First-principles data

r2SCAN gives Mg₃NiRh₂Sn₃ (P-62m) a real part of the dielectric constant at a wavelength of 633 nm of -7.3 and an optical dielectric constant (imaginary part, 633 nm) of 13.